amorphous HfO2 with 6.7×10¹⁴ OH/cm², reaction AsH3 → AsH2* + H*, in-plane cell area 1.19 nm² by r2SCAN+rVV10 (remark: one patch of a glass that a learned potential made) -> As–O bond length of the newly formed bond in the product 1.86 Å, H–Hf bond length of the newly formed bond in the product 1.93 Å
dried amorphous SiO2, with strained, exposed Si and 1.4 free OH per nm², reaction AsH3 → AsH2* + H* (opening one of the surface's Si-O bonds), 1.45 nm² cell by r2SCAN+rVV10 (remark: one patch of a glass that a learned potential made; the slab has a lower form) -> As–O bond length of the newly formed bond in the product 1.85 Å, H–Si bond length of the newly formed bond in the product 1.46 Å